r2SCAN meta-GGA run on RhF3 (space group Pm-3m), (100) surface finished: work function φ = 7.69 eV